C4H8N2O2Se (P-1, no. 2), +1% biaxial strain in the (010) plane, other dimensions held
functional: rVV10
remark: doubtful
electron band mass: 3.45 m0

β-Li3N (P63/mmc, no. 194), +1.5% shear strain between [11-20] and [1-100]
functional: PBEsol
electron band mass: 0.33 m0

BaTi2O5 (C2/m), at 4 GPa
functional: PBEsol
electron band mass: 0.81 m0

BaCdNH (P63mc, no. 186)
functional: HLE17
electron band mass: 0.31 m0

Sc2Te2ClBr (Cm)
functional: rVV10
remark: doubtful
electron band mass: 1.49 m0

AlPTe2Se2 (P1, no. 1)
functional: r2SCAN
electron band mass: 0.59 m0

AgLiAl2Te4 (I-4)
functional: AM05
electron band mass: 0.17 m0

C5H7Br2N5 (Pnma, no. 62), on the lattice of C5H7Cl2N5
functional: rVV10
electron band mass: 2.28 m0

Sr2AuAsO6 (C2/m), +0.75% biaxial strain in the (010) plane
functional: PBEsol
remark: doubtful
electron band mass: 3.60 m0

AgAuSnO2 (C2/c)
functional: WC
electron band mass: 0.44 m0

C12H18Cd2Cl4N6S2 (P-1)
functional: r²SCAN+D3(BJ)
electron band mass: 2.64 m0

CdGa2SnAs4 (I-42m, no. 121)
functional: r2SCAN
remark: doubtful: the gap is so narrow that the bands may be inverted
electron band mass: 0.02 m0

HgZn3S4 (P3m1, no. 156)
functional: TASK
electron band mass: 0.24 m0

MgCl2, nanosheet, -0.5% biaxial strain in its plane
functional: TASK
remark: doubtful: the result may have an error that comes from the set-up or the analysis
electron band mass: 0.74 m0

Y2MnS4 (Fd-3m, no. 227), +1% uniaxial strain along [001]
functional: PBEsol
electron band mass: 0.23 m0

Rb4F3Br (Pmmm, no. 47)
functional: vdW-DF-cx
electron band mass: 0.45 m0